{"compound": "triclinic MnNi₄Zn₇", "space_group": "P-1", "method": "DFT (r2SCAN)", "magnetic moment per atom [μB/atom]": 0.0}
{"compound": "Mg2Ni3Sn2", "space_group": "R3m", "method": "DFT (r2SCAN)", "ρλ along the worst axis [×10⁻¹⁶ Ω m²]": 13.7}